DFT results

## Ba2Cu(BO3)2 (C2/m)
r2SCAN+U results
largest spin moment within a sphere: 0.67 μB

## Sr5Ru4O15 (P-3c1)
r2SCAN results
largest spin moment within a sphere: 1.36 μB
best other order less best altermagnet: -13 meV per magnetic atom

## Ba3Cu2O4Cl2 (Pmma)
r2SCAN+U results
largest spin moment within a sphere: 0.60 μB
best other order less best altermagnet: -8.7 meV per magnetic atom

## FeCoGe4 (I4/mcm)
r2SCAN results
largest spin moment within a sphere: 2.42 μB
mean spin splitting in the top 1 eV of filled states: 0.057 eV
mean spin splitting in the bottom 1 eV of empty states: 0.050 eV
largest spin polarisation of a current: 0.0 %
best other order less best altermagnet: 32 meV per magnetic atom

## ordered TiI0.5Cl2.5 (Amm2)
r2SCAN+U+rVV10 results
largest spin moment within a sphere: 0.75 μB
mean spin splitting in the top 1 eV of filled states: 0.009 eV
mean spin splitting in the bottom 1 eV of empty states: 0.007 eV
best other order less best altermagnet: -0.2 meV per magnetic atom

## FeRh5Zn2B2 (P4/mbm)
r2SCAN results
largest spin moment within a sphere: 3.37 μB
best other order less best altermagnet: -28 meV per magnetic atom

## ScMnRu2C (P4/mmm)
r2SCAN results
largest spin moment within a sphere: 2.73 μB

## RaAgF4 (I4/mcm)
r2SCAN results
largest spin moment within a sphere: 0.57 μB
best other order less best altermagnet: -2.0 meV per magnetic atom